We ran r²SCAN on the Fe-Nb-In compound Fe₂NbIn (P4/mmm, #123) and found that its volume-normalized absorption cross section of a small nanosphere in water (400–700 nm) is 12 μm²/μm³ and its volume-normalized absorption cross section of a small nanosphere in water (700–1350 nm) is 3.5 μm²/μm³.
When the Hf-Mn-Fe compound Hf₆MnFe₅ (Immm, #71) is calculated with r²SCAN, the volume-normalized absorption cross section of a small nanosphere in water (400–700 nm) is 8.8 μm²/μm³ and the volume-normalized absorption cross section of a small nanosphere in water (700–1350 nm) is 3.5 μm²/μm³.
We ran r2SCAN+rVV10 on Ba₂Ga₂As₂P (C2/m, #12) and found that its volume-normalized absorption cross section of a small nanosphere in water (400–700 nm) is 11 μm²/μm³ and its volume-normalized absorption cross section of a small nanosphere in water (700–1350 nm) is 5.2 μm²/μm³.
We ran r²SCAN on titanium platinum germanide (TiPt₇Ge₂) (I4/mmm, #139) and found that its volume-normalized absorption cross section of a small nanosphere in water (400–700 nm) is 10 μm²/μm³ and its volume-normalized absorption cross section of a small nanosphere in water (700–1350 nm) is 3.2 μm²/μm³.